| crystal | symmetry | system | method | average nearest-neighbor distance [angstrom] | average nearest-neighbor distance at the 4-coordinate Al site [angstrom] |
|---|---|---|---|---|---|
| ordered AlAs₀.₄Sb₀.₆ | R3m, rhombohedral | fixed Ga₅As₂Sb₃ cell | r²SCAN | 2.535 | 2.581 |